CdHgSSe in P3m1, (11-20) surface, 4.2 Å film by DFT (PBE) → IP 5.6 eV
R8 Si in R-3, (10-10) surface, 6.1 Å film, hydrogen-capped by PW91 → IP 5.1 eV
monoclinic BiSbSeTe2 in P21/m, #11, isolated sheet, 2-layer by r2SCAN+rVV10 → IP 5.1 eV
rhombohedral sodium lutetium sulfide in R-3m, #166, (11-20) surface plane, film 5.7 angstroms in thickness by HSE06 hybrid DFT → IP 5.2 eV
trigonal ZrPI in P3m1, #156, isolated sheet, 1L by AM05 (remark: doubtful) → IP 6.3 eV
rhombohedral aluminum oxide in R3m, #160, (11-20) surface plane, film 6.0 angstroms in thickness by DFT-LDA → IP 7.1 eV
monoclinic PtSnS4 in C2/m, #12, isolated sheet, 1L by PBE+D3(BJ) → IP 6.1 eV
thallium indium disulfide-III, (11-20) surface plane, film 7.7 angstroms in thickness by DFT (PBEsol) → IP 5.4 eV
Cd2MgSeTe2 in P3m1, (11-20) surface, 6.8 Å film by DFT (PBE) → IP 5.5 eV
trigonal GaInSeTe in P3m1, #156, isolated sheet, 2-layer by PBEsol+D3(BJ) (remark: doubtful) → IP 4.7 eV
GeBiSbTe4, sheet by PBE0@PBE (remark: doubtful: the step to a band edge, which was taken from another method's bands, may not hold here) → IP 5.6 eV
rhombohedral Sb2SeTe2 in R3m, #160, isolated sheet, 2-layer by HSE06 hybrid DFT (remark: doubtful) → IP 5.5 eV
cubic sodium bismuthide, (110) surface plane, film 16.1 angstroms in thickness by r2SCAN meta-GGA → IP 3.3 eV
Mg3SSeTe in Imm2, (100) surface, 8.5 Å film by HSE06 hybrid DFT → IP 6.1 eV
trigonal magnesium germanium nitride in P3m1, #156, (11-20) surface plane, film 4.9 angstroms in thickness by HSE06@PBE → IP 6.1 eV
GaInSe2, neutral antisite In on the Ga sublattice (InGa) in a sheet, 48-atom simulation cell by HSE03 (remark: doubtful) → IP 5.6 eV